* Rh<sub>2</sub>Al<sub>5</sub> [P6<sub>3</sub>/mmc]: OFR2 (remark: doubtful: it includes the strain energy of another functional's geometry) formation energy -0.7 eV per atom
* BaPd8P2 [C2/m]: r2SCAN meta-GGA lattice constant a 11.94 Å, lattice constant b 4.072 Å, lattice constant c 9.631 Å
* HgBa2CuO4 [P4/mmm]: r2SCAN meta-GGA lattice constant a 3.887 Å, lattice constant c 9.656 Å [experimental value: a = 3.86, c = 9.5 Å (Hg-1201)]
* TaNbSi<sub>3</sub>C<sub>5</sub> [P3m1], neutral Ta self-interstitial, 40 atoms/cell: HSE03 density of states within about 0.4 eV of the Fermi level 0.249 states/eV per atom
* TaMnPt<sub>2</sub> [P4/mmm], Hf on the Ta site, site fraction 1/8: TM (remark: doubtful: the average over energy may be far from the value at the Fermi level itself, and can even change the other way) density of states within about 0.4 eV of the Fermi level 0.432 states/eV per atom, spin polarisation near the Fermi level -58.03 %
* In2AsSb [Pm], Si substituting for Sb (site 3 of 3), 1 in 6: DFT-LDA (remark: doubtful: it includes the strain energy of another functional's geometry) substitution energy 1.0 eV
* MgTe [F-43m], Na substituting for Mg, 1 in 16: SevenNet-l3i5 (machine-learned potential) substitution energy 0.4 eV
* HfPdNiAl [P-6m2], (11-20) facet, d<sub>slab</sub> = 6.2 Å: DFT-LDA (remark: doubtful: it includes the strain energy of another functional's geometry) surface energy 2.4 J/m²